compound & symmetry & functional & elastic constant C44 [GPa] & Poisson's ratio (Hill average) & Vickers hardness (empirical estimate) [GPa] & longitudinal speed of sound in a polycrystal [km/s] & transverse speed of sound in a polycrystal [km/s] & elastic Debye temperature [K] \\
\hline
Al$_3$In$_3$As$_2$Sb$_4$ & P3m1, No. 156 & PET-MAD-S 1.6 (machine-learned potential) & 21.73 & 0.290 & 3.708 & 4.113 & 2.237 & 239.2 \\